First-principles data

Q: What does PET-OMat-S (machine-learned potential) give for a neutral vacant Ta site (Va_Ta) (site 2 of 2) in MgTa3B8 in P6/mmm (relative to the pure elements, supercell of 48 atoms)?
A: The formation energy is 2.5 eV.

Q: What does PET-MAD-S 1.6 (machine-learned potential) give for a neutral H interstitial (H_i) in ordered CaIn0.5Ga0.5N in P4mm (relative to the pure elements, supercell of 24 atoms)?
A: The formation energy is -0.4 eV.